Calculated properties

reaction CH3OH* → CH3* + OH* on Ru(0001) precovered with 1.3 hfac per nm², 1.59 nm² cell, hfac: hexafluoroacetylacetonate; r2SCAN+rVV10//rev-vdW-DF2 (remark: the same calculation in rev-vdW-DF2 missed its lab check on clean surfaces' barriers; the barrier may be too high, as the path starts above the reactants' lowest state; the clean surface's cell may differ in width); change in apparent activation energy relative to the clean surface, both measured from the gas phase: -0.06 eV
zinc monoxide, substitutional Cu on the Zn site adjacent to substitutional In on the Zn site (Cu(Zn)–In(Zn)), charge +1, spin 1/2, about C1 symmetry, nucleus: O with 1 Cu at 1.91 Å and 3 Zn at 1.95 to 2.01 Å, 1.91 Å from the atom with the most spin; HSE06 hybrid DFT; ¹⁷O HFC principal value Aii (lowest in magnitude): -6.56 MHz; intermediate-magnitude principal value of the ¹⁷O hyperfine tensor: -7.13 MHz; principal component of A(¹⁷O) with the largest absolute value: -39.2 MHz; core correction A1c to the ¹⁷O Fermi-contact hyperfine coupling: 8.36 MHz
low-density amorphous InGaZnO4 (4.75 g/cm³), metal atom (of those within 4 Å) whose 1s level changes most at an O vacancy (charge +2); HSE06 ΔSCF on r2SCAN geometries (remark: not checked against measurements; a learned potential made the glass; some sites aren't minima in HSE06; some sites include a lasting rearrangement of the glass); site-to-site variation (1σ) in the In 3d core-level shift across the 13 sites where the atom in question is In: 0.31 eV
EtOH adsorbed on Pt(111), with a quarter layer of O in fcc hollows (2×2), molecularly adsorbed at 0.94 per nm²; r2SCAN+rVV10; surface preparation energy (distortion to the adsorption geometry): 0.06 eV; E(adsorbate in adsorbed geometry) − E(relaxed free adsorbate): 0.04 eV; interaction energy between the deformed adsorbate and the deformed surface: -0.98 eV; nonlocal dispersion component of E_ads: -0.36 eV
a CuInP2S6-type monolayer of AgLaP2S6, relaxed from a polar start, dipole pointing down; DFT-LDA (remark: the same calculation in r2SCAN+rVV10 missed its lab check); mobile-cation height above the midplane: 0.920 angstrom
aminated monoclinic HfO2(001), with 3.8 bridging NH2 and 3.8 bridging OH per nm², then modified (added HCl: 1.9 per nm²), recoil ejection of HfCl from the surface, outward-normal kick to the whole HfCl group incl. shared ligands, 6 Hf-O and 1 Cl-Hf bonds to the surface, Hf 3.18 Å below the highest atom, 1.06 nm² cell, 0 K, one trajectory, 25.11 eV recoil; r2SCAN molecular dynamics (remark: may be off, as the trajectory didn't conserve energy well); potential energy gained by the system at time 104.8 fs: 14.26 eV; potential energy gained by the system at time 133.3 fs: 15.50 eV; potential energy gained by the system at time 167.43 fs: 15.39 eV; potential energy gained by the system at time 204.72 fs: 17.15 eV; potential energy gained by the system at time 255.43 fs: 17.55 eV; potential energy gained by the system at time 309.36 fs: 16.55 eV
SiH3(NMe2) adsorbed on diamond(111), with one H on each top C atom, coverage 1.14 per nm², intact; r2SCAN+rVV10; adsorbate net charge from Bader analysis: -0.01 e; adsorption-induced vacuum level shift: -0.11 eV
amorphous oxide of Ga and Zn in the atomic ratio 1:2, Ga atom (neighbours O at 1.83, 1.90 and 1.91 Å; nearest metal Ga at 3.12 Å; 1.72 Å from the defect) with the most spin in its sphere at an O vacancy holding one H (charge 0; as H on metal; the missing O was bonded to 3 Ga; nearest metals Ga at 1.7 Å, Ga at 1.9 Å, Ga at 2.3 Å, Zn at 3.4 Å and Zn at 3.7 Å); HSE06 on r2SCAN geometries (remark: not checked against measurements; a learned potential made the glass; it may ionize in a larger cell; this method's Ga and In couplings were 30 to 70% too small in two measured radicals; the isotropic part lacks core polarization; this form is never the stable one in HSE06); isotropic hyperfine coupling a_iso of gallium-69: 3274 MHz; principal hyperfine parameter Aii(⁶⁹Ga), smallest by absolute value: 3209 MHz; ⁶⁹Ga hyperfine tensor eigenvalue of second-largest magnitude: 3210 MHz; ⁶⁹Ga HFC tensor principal value of greatest magnitude: 3404 MHz
bare Mo(110), Cl atom (bonded to W, and to 3 Mo of the surface; one of 2 alike) of intact adsorbed WOCl4, coverage 0.89 per nm²; RPBE ΔSCF on r2SCAN+rVV10 geometries (remark: its lab check passed, but had no case like this; partly dissociated, with a bond stretched by over 18%; at best metastable, as a reacted form is lower); binding energy of the Cl 2p3/2 photoemission line (zero at the Fermi level, calibrated using one measured line): 199.49 eV
the reaction Si3H8* + Br* → SiH3SiH2SiH2* + HBr* on Si-terminated Mo3Si(110) precovered with 7.4 Br per nm², 1.35 nm² cell; optB88-vdW//rev-vdW-DF2 (remark: the same calculation in rev-vdW-DF2 missed its lab check on clean surfaces' barriers; it may split as it lands; the barrier may be too high, as the path starts above the reactants' lowest state; the layer rearranges into a higher form than its reference, and a lower one may exist); activation energy Ea (reference: reactants adsorbed separately): 2.37 eV
amorphous oxide of In and Zn in the atomic ratio 1:3, O atom (bonded to 2 In and 2 Zn; 2.19 Å from the defect) at an O vacancy (charge +2; the missing O was bonded to 1 In and 4 Zn; nearest metals Zn at 2.0 Å, Zn at 2.1 Å, Zn at 2.3 Å, In at 2.4 Å and Zn at 3.0 Å); HSE06 on r2SCAN geometries (remark: such values missed their lab check; a learned potential made the glass; includes a lasting rearrangement of the glass); ¹⁷O NMR quadrupolar coupling parameter C_Q: 1.52 MHz
the aqueous cleavage of the Si-N bond of Si(SiH3)3-NHSiH3 (a cluster model of silicon-rich nitride) by F⁻, 3 further explicit waters, etchant at 1 mol/L, associative path; PBE0-D3(BJ)/SMD//B3LYP-D4 (remark: this method missed its lab check; the vibrations don't confirm a saddle); free energy at 25 °C of the third activated complex (cleavage of the Si-N bond) with the separated reactants taken as zero: 80.9 kJ/mol
O at an interstitial site in amorphous In-Zn oxide (In:Zn = 5:1 at. ratio), charge -1, with O bonded to In at 2.25 Å, In at 2.28 Å, In at 2.28 Å, In at 2.33 Å; r2SCAN meta-GGA (remark: a learned potential made the glass; a lower form of another sort isn't counted); net Bader charge of that oxygen atom: -1.06 e
h-boron nitride, B antisite on the N site adjacent to a N antisite on the B site (B(N)–N(B)), at the measured lattice, charge -1, spin 1/2, about C1 symmetry, nucleus: B with 3 N at 1.44 to 1.48 Å, 4.03 Å from the atom with the most spin; r2SCAN on HSE06 geometries (remark: this charge is never the stable one); boron-11 quadrupole coupling constant (QCC): 3.26 MHz; spin density integrated over the atom's Voronoi cell: 0.053 electrons
reaction Cu(P(CH3)3)(acac)* → Cu(acac)* + P(CH3)3* on Al-terminated θ-CuAl2(001) precovered with 5.5 C2H5 per nm², 1.83 nm² cell, acac: acetylacetonate; harmonic transition-state theory on r2SCAN+rVV10//rev-vdW-DF2 (remark: the same calculation in rev-vdW-DF2 missed its lab check on clean surfaces' barriers; the surface itself rearranges; an adsorbed state may be short-lived; it may split as it lands; the layer rearranges into a higher form than its reference, and a lower one may exist; a lower path, on which other bonds change too, may exist; may be too fast, as any rise to the separated fragments isn't counted); log10 of the rate constant of the forward reaction in s⁻¹ at 200 °C: 7.7; log10 of the rate constant of the forward reaction in s⁻¹ at 300 °C: 7.9; log10 of the rate constant of the forward reaction in s⁻¹ at 400 °C: 8.1
ordered Hf0.5Zr0.5O2 (Pc, No. 7), substitutional La on the Zr site adjacent to substitutional Sc on the Hf site (La(Zr)–Sc(Hf)), ferroelectric orthorhombic phase with alternating (001) planes of Hf and Zr, q = 0; r2SCAN meta-GGA; Bader charge of one O atom 1.4 Å from the defect center: -0.74 e; Bader charge of one O atom 2.1 Å from the defect center: -1.32 e; Bader charge of one O atom 2.2 Å from the defect center: -1.31 e; Bader charge of one O atom 2.6 Å from the defect center: -1.34 e; Bader charge on a single O atom at 2.7 Å from the defect centre, the lower of 2 distinct values there: -1.32 e; Bader charge on a single O atom at 2.7 Å from the defect centre, the higher of 2 distinct values there: -0.76 e
InP (F-43m) with Ca on 3.12% of the In sites (6.1×10²⁰ cm⁻³), periodic array of neutral dopants, at the undoped r2SCAN+rVV10 lattice, no spin-orbit coupling; LAK on r2SCAN geometries (remark: the same calculation in HSE06 missed its lab check); Burstein–Moss shift of the undoped host at the same hole concentration in the rigid-band approximation: 0.315 eV; optical effective mass m*_opt (undoped host, rigid bands, same hole concentration): 0.551 mₑ; unscreened plasma energy of the undoped host in the rigid-band approximation at the same hole concentration: 1.24 eV
orthorhombic AlCu3 (Pmmn, No. 59), free-standing 1.34 nm thick (001) film, with b longer than a, 12 atomic layers, Al/Cu-terminated top and bottom, cleaved 0.77 Å above the next Cu layer; PBEsol on rescaled r2SCAN geometries (remark: not checked against measurements); excess energy with respect to bulk at 0 K: 0.168 eV/atom; excess energy per unit nominal surface area at 0 K: 1.51 J/m²
polar orthorhombic (Pca21) HfO2 with Mg on 6.25% of the cation sites and compensating vacancies on 3.12% of the O sites, (111) film at -2% biaxial strain, one quasi-random Hf30Mg2O62 cell, uniform polarization reversal with oxygen crossing the cation planes, through Pbcm; r2SCAN+rVV10 (remark: not checked against measurements); transition-state energy for polarization switching, relative to the initial polar state: 154.1 meV per formula unit; energy offset of the reversed-polarization state from the starting state, without dopant migration: 10.3 meV per formula unit; switched charge density along c divided by two (Ps): 68.5 μC/cm²; out-of-plane Ps: 40.9 μC/cm²
F diffusion along the Σ5 (001) twist grain boundary in fcc Ir; RPBE (remark: the same calculation in r2SCAN missed its lab check); migration energy of the F–vacancy pair on Ir sites along [310]: 1.74 eV; migration energy of the F–vacancy pair on Ir sites along [-130]: 1.75 eV; energy barrier for interstitial fluorine migration parallel to [310]: 1.46 eV; energy barrier for interstitial fluorine migration parallel to [-130]: 1.75 eV
amorphous phase of In-Ga-Zn-O with 2:1:3 cation stoichiometry, Zn atom (bonded to 4 O; 3.82 Å from the defect) at an O vacancy (charge +2; the missing O was bonded to 2 In and 1 Zn; nearest metals Zn at 2.1 Å, In at 2.4 Å, In at 2.8 Å, Zn at 3.1 Å and Zn at 3.1 Å); r2SCAN meta-GGA (remark: such values missed their lab check; a learned potential made the glass; includes a lasting rearrangement of the glass); electric quadrupole interaction constant C_Q(⁶⁷Zn): -15.5 MHz; quadrupole asymmetry parameter η: 0.68
amorphous SiO2 surface with 4.1 OH groups per nm², band of the C-H stretch of CH bonded to two C and Hf (5 modes per cell) at the reacting site before the step O-H* + (O)2Hf(C5H5)(NMe2)* → (O)3Hf(C5H5)* + HNMe2 (earlier: HfCp(NMe2)3 binds at O-H and loses NMe2 as HNMe2, then the grafted group loses NMe2 as HNMe2 to another O-H), 1.5 nm² per periodic cell; rev-vdW-DF2 (remark: not checked against measurements; one small patch, and a learned potential made the glass); infrared intensity per cell for polarization perpendicular to the surface: 0.2 km/mol
SiBr4 + CH3CH2OH → SiBr3OCH2CH3 + HBr (gas-phase protonolysis); CCSD(T)//ωB97X-D3(BJ); ΔH_rxn at 298 K: -41.0 kJ/mol
near-interfacial V_O defect containing 2 added H atoms, a-HfO2 on a-SiO2, a-HfO2 side of interface 1, d = 1.2 Å; r2SCAN meta-GGA (remark: one site in one model; a nearby site is lower; a lower state of another sort isn't counted; not checked against measurements); EB (positive = exothermic binding) from 2 atomic H, same charge +1 on both sides of the reaction: 4.49 eV